- Ti13Si3 (Pmm2), Ge substituting for Si (site 3 of 3), 1 in 6: r2SCAN+SOC average DOS within approximately ±0.4 eV of the Fermi level 0.974 states/eV per atom